Computed values

Within PBE0-D3(BJ)//ωB97X-D3(BJ), the gas-phase reaction Ru(chd)(CO)2 + Si(CH3)(OSiH3)3 → Ru(Si(OSiH3)3)(CH3)(chd)(CO)2 (second reactant: a molecular model of a methyl; surface modeled: a low-k organosilicate; chd: 1,3-cyclohexadiene) (remark: not checked against measurements) is found to have an activation enthalpy at 298 K (from separated reactants, singlet path) of 33.6 kJ/mol.

Within ωB97M-V without VV10//ωB97X-D3(BJ), gaseous Ni(CO)3(thf) (name: tricarbonyl(tetrahydrofuran)nickel) (remark: not checked against measurements) is found to have a mean static electronic polarizability of 18.4 Å³.